DFT results

With DFT-r2SCAN, we obtain for MgZnO2 (space group Pmc21) a compression modulus of 137 GPa.